compound	system	theory	remark	Bader charge of Kr [e]	largest displacement of an atom of the glass [Å]	strain energy of the glass [eV]
trigonally bonded (sp²) a-BN	one Kr atom, bottleneck in one glass model, ring made of 8 B and 8 N atoms, centred 2.02 Å from the nearest unperturbed host atom, closest guest–host contact Kr–B at 2.48 Å, transition-state structure	r²SCAN+rVV10	the glass is a bond-switching model	0.02	0.51	1.17